Simulation summary

gaseous SnBrI, name: bromoiodotin by ωB97X-D3(BJ) => zero-point vibrational energy (ZPVE) 0.034 eV
gaseous MoOF4, name: tetrafluorooxomolybdenum by CCSD(T)//ωB97X-D3(BJ) (remark: not checked against measurements) => ionisation energy (vertical) 14.59 eV, IP_ad 13.24 eV, vertical EA 2.84 eV, adiabatic electron affinity (EA_a) 3.43 eV, VDE (anion) 3.85 eV
CHCHCHC/NiSi(010) (Ni/Si-terminated, axis convention b < a < c) by rev-vdW-DF2 (remark: the surface itself rearranges) => Bader charge on the adsorbate (net) -2.34 e, work function shift on adsorption at 1 adsorbate per 1.16 nm² -0.44 eV, highest harmonic vibrational frequency of the adsorbate 3072 cm⁻¹
Rh2Ga9 (No. 14), r2SCAN structure, axes b < a < c by HSE06 + Boltzmann transport with a constant mean free path (remark: not checked against measurements) => relative resistivity change in a transverse magnetic field (orbital effect, averaged over three axes, B times mean free path of 100 T nm) 3.3 %, relative resistivity change in a transverse magnetic field (orbital effect, averaged over three axes, B times mean free path of 1000 T nm) 63 %, relative resistivity change from orbital motion in a longitudinal magnetic field, averaged over three axes at Bℓ = 100 T nm 1.6 %, relative resistivity change from orbital motion in a longitudinal magnetic field, averaged over three axes at Bℓ = 1000 T nm 25 %
Cl_O in a-InGaZnO4, at an O site originally bonded to Ga at 1.89 Å, Ga at 1.89 Å, In at 2.20 Å, Fermi level at the conduction band minimum, against ½Cl2 and ½O2 by HSE06 (relaxed in HSE06) (remark: a learned potential made the glass; not checked against measurements; one site in one model) => ΔE_f (charge +1) 2.32 eV, ΔE_f (charge -1) 3.82 eV
isolated neutral Ca–Sr atom pair, lowest electronic state found, head-on collision, by centre-of-mass energy by scalar-relativistic LDA (remark: not checked against measurements) => r_min at 1000 eV 0.554 Å, r_min at 3000 eV 0.3811 Å
hexagonal La2O3 (P-3m1), vacancy of O next to a vacancy of O, charge -2, spin 1, on the O site with 6 La at a mean 2.73 Å and the O site with 4 La at a mean 2.39 Å, about Cs symmetry, nucleus: La with 6 O at 2.35 to 2.77 Å, 3.74 Å from the atom with the most spin by HSE06 => ∫(ρ↑ − ρ↓) dV over the atom's Voronoi cell 0.113 electrons, l = 0 projected spin population in the atom's PAW sphere 0.003 electrons, p-orbital spin population in the atom's PAW sphere 0.006 electrons, d-orbital spin population in the atom's PAW sphere 0.026 electrons, f-projected spin magnetization within the atom's PAW sphere 0.011 electrons
SiH2(NEt2)2 adsorbed on bare TiN(100), coverage 0.56 per nm², intact by vdW-DF2 (remark: the same calculation in r2SCAN+rVV10 missed its lab check) => E_ads (negative for stable adsorption) -1.40 eV
amorphous Al2O3 with 7.2 OH groups/nm², C atom (in CH3; bonded to 3 H, and to O of the surface) of reacted CH2 (turned into CH3 (with H from the slab, on O)), coverage 0.90 per nm² by HSE06 ΔSCF on r²SCAN+rVV10 geometries (remark: one small patch, and a learned potential made the glass; the surface is metastable, as it has a lower form; other products may be lower) => binding energy E_b of the carbon 1s level with respect to the vacuum level of the surface without adsorbates (calibrated to one measured line) 291.75 eV
Cl–H bond scission of HCl* to Cl* + H* over the Si termination of tetragonal WSi2(112) by rev-vdW-DF2 (remark: this method missed its lab check) => E_a from the adsorbed reactant 0.20 eV, apparent activation barrier, referenced to the gas-phase reactant -0.06 eV
reaction Ni(NO)* → Ni* + NO* on Ni-terminated δ-Ni2Si(100) (axes b < a < c) by harmonic transition-state theory on optB88-vdW//rev-vdW-DF2 (remark: the same calculation in rev-vdW-DF2 missed its lab check on barriers; an earlier saddle may be higher) => log10 of the rate constant of the forward reaction in s⁻¹ at 200 °C 8.0, log10 of the rate constant of the forward reaction in s⁻¹ at 300 °C 8.7, log10 of the rate constant of the forward reaction in s⁻¹ at 400 °C 9.1, log10(k_rev/s⁻¹) at 300 °C, per site at unit coverages 9.7
an isolated pair of neutral Al and Ba atoms, lowest electronic state found, relative to the separate atoms by scalar-relativistic MP2 (remark: not checked against measurements) => interatomic potential at 2.2 Å 2.459 eV, interatomic potential at 2.4 Å 1.138 eV, interatomic potential at 2.6 Å 0.304 eV